First-principles data

Calculations on amorphous Ge0.8Ta0.2O2.1 on 4H-SiC with dielectric-dependent PBE0 (remark: a learned potential made the glass) yield a computed gate dielectric bandgap of 6.744 eV. Calculations on Mo₂C deposited on AlGaN₂(000-1) with r2SCAN yield an interfacial energy per unit area (γ_int) of 0.83 J m-2. Calculations on cubic GaSb(110) on an orthorhombic ScAlO₃(001) substrate with r2SCAN+rVV10 yield a work of separation of 0.64 J m-2, a shortest interatomic distance across the interface of 1.91 Å and an interface dipole potential step ΔV of 0.60 eV. Calculations on Sn substituting for Ge at the NiGe(212)/Ge(001) interface (1.55×10¹⁴ per cm²) with HSE06 (remark: an idealized interface; the same calculation in r2SCAN failed its lab check) yield a Schottky barrier height for electrons of 0.58 eV and a valence-band Schottky barrier of 0.16 eV. Calculations on the Pd(111)/YTaO₄(010) interface with r2SCAN+rVV10 (remark: this method failed a lab check: a work of adhesion's change between two substrates) yield a work of separation of 0.80 J m-2, a work of adhesion (limited to the metal's work of cohesion) of 0.80 J m-2 and a wetting angle of 125 deg. Calculations on Zr₅Te₄ deposited on AlGaN₂(10-10) with r2SCAN with HSE06 band edges (remark: this method failed its lab check) yield a ΦBn of 1.48 eV and a ΦBp of 2.70 eV. With r2SCAN with hybrid band edges, we obtain for the a-P₂Ti₂O₉–GaN interface (remark: a learned potential made the glass) a hole tunneling barrier of 1.434 eV. With r2SCAN, we obtain for ScNi₂ deposited on ZnO(10-10) an interfacial energy per unit area (γ_int) of -1.69 J m-2. With r2SCAN, we obtain for Pt(311)/GaN(10-10) interface with S on the N site (2.02×10¹⁴ per cm²) (remark: a lone dopant may differ; an idealized interface; this method failed its lab check on Si and Ge) a change in n-type Schottky barrier height (doped − undoped) of -0.52 eV. With r2SCAN+rVV10, we obtain for orthorhombic MoO₃(100) on a cubic GaAs(110) substrate a work of separation of 0.41 J m-2, a shortest interatomic distance across the interface of 2.01 Å and an interface dipole potential step ΔV of 1.23 eV. Calculations on ScAu deposited on 3C-SiC(110) with r2SCAN with HSE06 band edges (remark: this method failed its lab check) yield a ΦBn of 0.74 eV and a ΦBp of 1.48 eV. With r2SCAN, we obtain for ScCu on ZnO(0001) an interfacial energy per unit area (γ_int) of -5.95 J m-2. With dielectric-dependent PBE0, we obtain for amorphous Sc0.8La0.2O1.5 on GaN (remark: a learned potential made the glass) a computed gate dielectric bandgap of 5.833 eV. With r2SCAN+rVV10, we obtain for Ia-3 Dy2O3(110) on R3m GeTe(11-20) a work of separation of 0.84 J m-2, a shortest interatomic distance across the interface of 1.85 Å and an interface dipole potential step ΔV of -1.69 eV. Calculations on Cu deposited on Cd₂SeTe(110) with r2SCAN with HSE06 band edges (remark: this method failed a lab check: a barrier's change between two contacts on one III–V crystal; this method failed a lab check: a barrier's change between two nitrides or other such compounds on Si or Ge) yield a ΦBn of -0.05 eV and a ΦBp of 1.14 eV. Calculations on the Nb(110)/MgAl₂O₄(001) interface with r2SCAN+rVV10 with HSE06 band edges yield a ΦBn of 2.59 eV.